First-principles data

crystal  symmetry  system  theory  remark  electron affinity [eV]
PdHfO3  R-3  (11-20) slab, t_film = 11.0 Å  DFT (PBEsol)  doubtful: the cells may differ in a second way, such as a distortion that only some of them made, so their differences needn't come from the stated change  5.4
rhodium(III) oxide  R-3c  (0001) slab, t_film = 7.0 Å  DFT (PBE)  -  4.6
BiSbSeTe2  -  sheet  hybrid DFT (HSE06)  -  4.4
Cd2MgZnCl8  -  two-dimensional structure  DFT (PBE)  -  3.9
InGa2P3  Cmc21  (1 1 0) slab, t_film = 7.7 Å  DFT (LDA)  -  3.9
hydrophilite (calcium chloride)  -  (0 0 1) slab, t_film = 6.2 Å  optB88-vdW  -  1.6
HZO  P21/m  (0 1 0) slab, t_film = 5.4 Å  hybrid DFT (HSE06)  -  2.2
InGaN2  P3m1  (11-20) surface, 8.4 Å film  HSE06@PBE  -  4.4
CdHg2Zn3Se6  Cm  (0 1 0) slab, t_film = 6.3 Å  HSE06@PBE  -  4.2
NaAgClBr  R3m  (11-20) slab, t_film = 4.1 Å  hybrid DFT (HSE06)  -  3.1
aluminum tantalate  C2/m  (1 1 0) slab, t_film = 10.9 Å  HSE06@PBE  -  2.6
BiScSb2Se2Te4  -  sheet  DFT (LDA)  doubtful  4.9